Computed values

Within SCAN+rVV10, Al₂NP in P4̄m2, tetragonal is found to have a density of states within about 0.4 eV of the Fermi level of 0.121 states/eV per atom.

Within r2SCAN+SOC, Ca₃Ag₂Al₇ in R3̄m, rhombohedral is found to have a density of states within about 0.4 eV of the Fermi level of 0.362 states/eV per atom.